Computed values

crystal; system; theory; remark; smallest bond length d(Hf–O) [Å]; distance from Hf to its farthest bonded O neighbor [Å]; hafnium–chlorine bond distance to the adsorbate [Å]
hydroxylated monoclinic HfO2(-111), with 2.3 terminal OH and 2.3 bridging OH per nm²; "surface Hf atom (bonded to 6 O, and to Cl of the adsorbate; 1.5 Å below the adsorbate-free surface's top heavy atom) beside intact adsorbed SiH3Cl, coverage 0.76 per nm²"; r2SCAN+rVV10; "partly dissociated, with a bond stretched by over 18%; at best metastable, as a reacted form is lower"; 1.99; 2.40; 2.55